First-principles data

Al–ligand bond cleavage on Al-terminated Al$_{3}$Ti(110) (Al(CH$_{3}$CH(CH$_{3}$)O)I* → AlI* + CH$_{3}$CH(CH$_{3}$)O*) by optB88-vdW//rev-vdW-DF2 (remark: this method puts whole depositions too far uphill) → ΔE$_{rxn}$ (species adsorbed separately) 0.56 eV
Si$_{2}$H$_{6}$* dissociation to 2 SiH$_{3}$* on CsCl-type RuSi(110) with Ru/Si termination by r²SCAN+rVV10//rev-vdW-DF2 (remark: not checked against measurements; an adsorbate has partly split) → ΔE$_{rxn}$ (species adsorbed separately) 0.10 eV
vitreous HfSiO$_{4}$, reaction Hf-O + H2 → Hf-H + H-O of one molecule with one Hf-O bond, for one 2.1 Å Hf–O bond chosen for its low-energy transition state, attacked Hf coordinated by 5 O, leaving O by 3 Hf, Hf–O–Hf angles 97° and 108° to that bond by PBE0-D3(BJ) on r²SCAN+rVV10 geometries (remark: the same calculation in r2SCAN+rVV10 missed its lab check on reaction energies; a learned potential made the glass; the search is unsure in glasses with a metal; the attacked bond doesn't fully break) → energy of the product minus that of the free molecule plus the empty glass 0.83 eV
SiH$_{2}$N(CH$_{3}$)$_{2}$(a) → SiHN(CH$_{3}$)$_{2}$(a) + H(a) on NiSi(111)-Ni/Si by RPBE//rev-vdW-DF2 (remark: not checked against measurements) → ΔE$_{rxn}$ (species adsorbed separately) -0.40 eV
surface step MoF$_{6}$* + SiCl$_{3}$* → MoF$_{5}$* + SiCl$_{3}$F* on the silicon-terminated (112) face of tetragonal MoSi$_{2}$ by optB88-vdW//rev-vdW-DF2 (remark: this method puts whole depositions too far uphill) → ΔE$_{rxn}$ (species adsorbed separately) 0.07 eV
reaction Ti(cyclo[CCHCHCHCH])* → Ti* + cyclo[CCHCHCHCH]* on Si-terminated C54-TiSi2(111) precovered with 8.8 Si per nm², supercell area of 1.36 nm² by optB88-vdW//rev-vdW-DF2 (remark: this method puts whole depositions too far uphill) → ΔE$_{rxn}$ (species adsorbed separately) 1.88 eV
the reaction cyclo[CH2CH2CH2CH2CH2CH2CH2CH2]* → cyclo[CH2CH2CH2CH2CH2CH2CH2CH]* + H* on Si-terminated PtSi(011) (axes b < a < c) by optB88-vdW//rev-vdW-DF2 (remark: not checked against measurements) → ΔE$_{rxn}$ (species adsorbed separately) -0.92 eV
AlN(0001) slab in which three of every four top aluminum atoms carry NH$_{2}$ and the fourth carries NH$_{3}$, reaction N-H* + Ru(EtCp)(NC4H4) → N-Ru(EtCp)* + pyrrole (Ru(EtCp)(NC4H4) = (ethylcyclopentadienyl)(pyrrolyl)ruthenium), surface cell area 1.00 nm² by r²SCAN+rVV10 (remark: not checked against measurements; the polar slab has an unscreened field) → energy of the separated products relative to the separated reactants, with surface annealing 0.94 eV
Al(CH$_{3}$)ClF(ads) → AlClF(ads) + CH$_{3}$(ads) on mixed-terminated (Al/Ir) IrAl(110) by rev-vdW-DF2 (remark: this method puts whole depositions too far uphill) → ΔE$_{rxn}$ (species adsorbed separately) -0.13 eV
the reaction Me-amd* + N2H4* → HMe-amd* + NH2NH* on Ni(111), HMe-amd: N,N'-dimethylacetamidine, Me-amd: N,N'-dimethylacetamidinate by rev-vdW-DF2 (remark: not checked against measurements) → ΔE$_{rxn}$ (species adsorbed separately) -0.23 eV
SiH$_{2}$CH$_{3}$(a) → CH$_{3}$(a) + SiH$_{2}$(a) on the copper (111) surface by optB88-vdW//rev-vdW-DF2 (remark: not checked against measurements) → ΔE$_{rxn}$ (species adsorbed separately) 0.99 eV
otherwise H-covered Si(001)-2×1, reaction SiCl2(g) → SiCl2* (addition to dangling bonds; the Si atom bridges the two sites) at the two atoms of one dimer (bare Ge and bare Ge), 2.36 nm² cell by rev-vdW-DF2//r²SCAN+rVV10 (remark: not checked against measurements) → reaction energy from separated reactants to product -1.96 eV
AlH(CH$_{3}$)$_{2}$I* + ScI$_{2}$* → AlH(CH$_{3}$)I* + Sc(CH$_{3}$)I$_{2}$* step on the (111) surface of Al$_{3}$Sc with mixed Al/Sc termination by optB88-vdW//rev-vdW-DF2 (remark: this method puts whole depositions too far uphill) → ΔE$_{rxn}$ (species adsorbed separately) -0.21 eV
reaction Rh(cod)(Cp)* + O* → Rh(cyclo[CH2CH2CHCHCH2CHCHCH])(Cp)* + OH* on Rh(111), cod: 1,5-cyclooctadiene by optB88-vdW//rev-vdW-DF2 (remark: this method puts whole depositions too far uphill; a bond is so stretched that an adsorbate may be little more than its pieces) → ΔE$_{rxn}$ (species adsorbed separately) -1.21 eV
vitreous Ta$_{3}$N$_{5}$, reaction Ta-N + H2O → Ta-OH + H-N of one molecule with one Ta-N bond, one representative bond of length 2.09 Å between the attacked Ta (bound to 5 N) and the departing N (bound to 4 Ta, at 97°, 99° and 148° to the bond) by rev-vdW-DF2 on r²SCAN+rVV10 geometries (remark: the same calculation in r2SCAN+rVV10 missed its lab check on reaction energies; a learned potential made the glass; other bonds change too; the search is unsure in glasses with a metal; the attacked bond doesn't fully break) → energy of the product minus that of the free molecule plus the empty glass 0.15 eV
vitreous TiO$_{2}$, reaction Ti-O + HF → Ti-F + H-O of one molecule with one Ti-O bond, one representative bond, d(Ti–O) = 1.92 Å, forming ∠Ti–O–Ti = 97° and 155°, attacked Ti bound to 6 O, leaving O to 3 Ti by rev-vdW-DF2 on r²SCAN+rVV10 geometries (remark: the same calculation in r2SCAN+rVV10 missed its lab check on reaction energies; a learned potential made the glass; the search is unsure in glasses with a metal; the molecule splits at another bond first; the attacked bond doesn't fully break) → energy of the product minus that of the free molecule plus the empty glass -0.01 eV
COOH(ads) → CO(ads) + OH(ads) on mixed-terminated (Al/Ni) NiAl(110) by RPBE//rev-vdW-DF2 (remark: not checked against measurements) → ΔE$_{rxn}$ (species adsorbed separately) -0.62 eV
amorphous HfO$_{2}$ with 6.7 OH/nm², reaction [C6H5N]H* + Hf(NMe2)4 → [C6H5N]Hf(NMe2)3* + HNMe2 (Hf(NMe2)4 = tetrakis(dimethylamido)hafnium) at a full inhibitor layer of aniline (bound by aniline + OH* → C6H6N* + H2O; 4.2 per nm²), surface cell area 1.19 nm² by HSE06-D3(BJ)//r²SCAN+rVV10 (remark: not checked against measurements; one patch of a glass that a learned potential made) → ΔE$_{rxn}$ (separated reactants → separated products) 1.12 eV
Si(CH$_{3}$)$_{3}$(OC(CH$_{3}$)(CHC(CH$_{3}$)(O)))* → Si(CH$_{3}$)$_{2}$(OC(CH$_{3}$)(CHC(CH$_{3}$)(O)))* + CH$_{3}$* on the Ru(0001) surface by RPBE//rev-vdW-DF2 (remark: not checked against measurements) → ΔE$_{rxn}$ (species adsorbed separately) -0.26 eV
the reaction Al(C2H5)2F* → Al(C2H5)F* + C2H5* on Al-terminated RuAl(100) by optB88-vdW//rev-vdW-DF2 (remark: this method puts whole depositions too far uphill) → ΔE$_{rxn}$ (species adsorbed separately) 0.37 eV
AlBrCl$_{2}$* → AlBrCl* + Cl* step on the Al-terminated γ-TiAl(110) slab by optB88-vdW//rev-vdW-DF2 (remark: this method puts whole depositions too far uphill) → ΔE$_{rxn}$ (species adsorbed separately) 0.15 eV
reaction CHNH2* → CNH2* + H* on Si-terminated ZrSi2(021) (axes c < a < b) by RPBE//rev-vdW-DF2 (remark: not checked against measurements) → ΔE$_{rxn}$ (species adsorbed separately) 0.39 eV
bare Mo(110) slab, reaction Mo(CO)6 → Mo(CO)5* + CO* at a full inhibitor layer of trimethylamine (bound by NMe3 → C3H8N* + ½ H2; 3.3 per nm²), less one molecule per cell,, surface cell area 1.54 nm² by optB88-vdW//r²SCAN+rVV10 (remark: not checked against measurements; the inhibitors move aside, over an unknown barrier) → energy change of reaction from isolated reactants to adsorbed products -4.23 eV
amorphous SiO2 with 4.1 OH per nm², reaction Ru(C6H6)(chd) → Ru(C6H6)* + chd (with further changes of bonds; Ru(C6H6)(chd) = (benzene)(1,3-cyclohexadiene)ruthenium), 1.45 nm² cell by ωB97M-V//r²SCAN+rVV10 (remark: not checked against measurements; one patch of a glass that a learned potential made; other bonds change too; the slab has a lower form) → ΔE$_{rxn}$ (separated reactants → separated products) 1.24 eV
β-Si3N4(0001) with 6.0 NH2 and 6.0 NH per nm², etch step (*N)SiF3 + H2O(g) + H2O(g) → *NH + H2O(g) + SiF3(OH)(g) (H2O breaking the last Si-N back bond, with a second H2O as the proton's relay; once the site has reacted with 2 HF; the site also has a dative bond), 1.50 nm² cell by HSE06-D3(BJ)//r²SCAN+rVV10 (remark: not checked against measurements; other bonds change too; the reference surface relaxed to a lower form) → ΔE$_{rxn}$ (separated reactants → separated products) -0.15 eV
amorphous WO$_{3}$ with 4.1 OH/nm² (model of the native oxide on W), reaction butanal → butanal* (bound by its C and its O), surface cell area 1.46 nm² by ωB97M-V//r²SCAN+rVV10 (remark: not checked against measurements; one patch of a glass that a learned potential made) → energy change of reaction from isolated reactants to adsorbed products -0.53 eV
otherwise H-terminated Si(001)-(2×1), reaction AsH2* + H* → AsH* + H2(g) (elimination from an adsorbed fragment; the group's H leaves with the other site's H, and its As atom bonds to that site) at the two atoms of one dimer (Si-AsH2 and Si-H), 2.36 nm² supercell by HSE06-D3(BJ)//r²SCAN+rVV10 with a CCSD(T) cluster correction (remark: not checked against measurements) → E$_{rxn}$ to fully separated products 1.02 eV, ΔE$_{r}$ to the adsorbed product state, prior to desorption 0.94 eV, desorption energy of the gaseous product 0.08 eV
the reaction Ti(NH3)F3* → TiF3* + NH3* on N/Ti-terminated TiN(100) by rev-vdW-DF2 (remark: this method puts whole depositions too far uphill) → ΔE$_{rxn}$ (species adsorbed separately) 0.35 eV
hydroxylated MgO(111), with 13.1 bridging OH per nm², reaction OH* + CF3COOH → O2CCF3* + H2O (surface group's replacement), 0.91 nm² cell by ωB97M-V//r²SCAN+rVV10 (remark: not checked against measurements) → ΔE$_{rxn}$ from the separated reactants to the separated products -0.84 eV, reaction energy ΔE, separated reactants → adsorbed products (before desorption) -1.31 eV, desorption energy of the gaseous product 0.48 eV
bond scission in Mo(NH$_{3}$)(CO)* to give Mo(CO)* and NH$_{3}$* on a β-Mo$_{2}$N(001) slab terminated by Mo and N atoms by RPBE//rev-vdW-DF2 (remark: this method puts whole depositions too far uphill; the program warned about an electronic state) → ΔE$_{rxn}$ (species adsorbed separately) 0.41 eV
bare W(110), reaction MoCl5 → MoCl4* + Cl* at a full inhibitor layer of 1,3-dimethylimidazol-2-ylidene (bound by IMe → C5H7N2* + ½ H2; 3.4 per nm²), less one molecule per cell,, 1.48 nm² cell by rev-vdW-DF2//r²SCAN+rVV10 (remark: not checked against measurements) → energy change of reaction from isolated reactants to adsorbed products -5.07 eV
amorphous La2Si2O7, reaction La-O + H2O → La-OH + H-O of one molecule with one La-O bond, at one 2.51 Å bond picked as typical, with the attacked La bonded to 7 O, and the leaving O to 1 Si and 2 La at angles of 97° and 136° to the bond by r²SCAN on r²SCAN+rVV10 geometries (remark: the same calculation in r2SCAN+rVV10 missed its lab check on reaction energies; a learned potential made the glass; other bonds change too; the search is unsure in glasses with a metal) → energy of the product minus that of the free molecule plus the empty glass 0.36 eV